Computed values

| compound | system | theory | remark | reactive adsorption energy from the gas (negative if exothermic) [eV] |
|---|---|---|---|---|
| O3 adsorbed on amorphous SiO2 with 2.1 OSiMe3 and 2.1 OH per nm² | coverage 0.69 per nm², reacted: CH3O3 (with CH3 from the surface, on Si) | rev-vdW-DF2//r2SCAN+rVV10 | not checked against measurements; one small patch, and a learned potential made the glass; the surface is metastable, as it has a lower form; other products may be lower | -2.75 |